With r²SCAN+D3(BJ), we obtain for rhombohedral VSe₂ (vanadium diselenide) in R3m (at 4 gigapascals) a change in volume of -7.959 %.